Calculated properties

bismuth arsenate (No. 88) was studied in r2SCAN, where its magnetic moment per atom equals 0.0 μ_B/atom. Within PBE, SnNbS2 (No. 194) is found to have a formation enthalpy of -0.9 eV/atom.